{"formula": "orthorhombic ZnZrSb₂", "sg": "Amm2", "xc": "r²SCAN", "theoretical band gap Eg [eV]": 0.00}
{"formula": "rhombohedral Ge₃Si₇", "sg": "R3m", "case": "(0001) plane strained biaxially by +0.75%", "xc": "GFN1-xTB (tight binding)", "E_strain [meV/atom]": 1.307, "mean in-plane normal stress in the tension-positive convention [GPa]": 1.235}